the reaction H2* → 2 H* on Mo(110) precovered with 7.1 CO per nm², 1.12 nm² cell; harmonic transition-state theory on optB88-vdW//rev-vdW-DF2 (remark: the same calculation in rev-vdW-DF2 missed its lab check on clean surfaces' barriers); decadic logarithm of the forward rate coefficient in s⁻¹ at 200 °C: 12.2; decadic logarithm of the forward rate coefficient in s⁻¹ at 300 °C: 12.3; decadic logarithm of the forward rate coefficient in s⁻¹ at 400 °C: 12.5; log10 of the reverse rate coefficient in s⁻¹ per surface site at 300 °C, for unit coverages of the reacting species: 5.8; decadic logarithm of the reactive sticking coefficient at 300 °C in the absence of blocking by the layer: -0.4
the reaction Ru(cymene)(chd)* → Ru(cyclo[CH2CHCHCHCHCH])(cymene)* + H* on Ru(0001) precovered with 3.8 NH per nm², 1.59 nm² cell, chd: 1,3-cyclohexadiene, cymene: p-cymene; harmonic transition-state theory on rev-vdW-DF2 (remark: this method missed its lab check on clean surfaces' barriers; may be too fast, as any rise to the separated fragments isn't counted); decadic logarithm of the forward rate coefficient in s⁻¹ at 200 °C: 5.7; decadic logarithm of the forward rate coefficient in s⁻¹ at 300 °C: 7.0; decadic logarithm of the forward rate coefficient in s⁻¹ at 400 °C: 7.9